r2SCAN+D4 run on ordered BiSeI₀.₇₅Br₀.₂₅ [Cm] (remark: doubtful: it includes the strain energy of another functional's geometry) finished: alloy formation enthalpy from the P21/m parent compounds BiSeI and BiSeBr = 1.662 meV per atom